At the PBEsol level, AlBNP (space group No. 156) shows a GH of 114.8 GPa, a modulus of elasticity (Hill average) of 281.4 GPa, an elastic stiffness constant C11 of 369.5 GPa, an elastic stiffness constant C12 of 85.23 GPa and an elastic stiffness constant C13 of 60.30 GPa.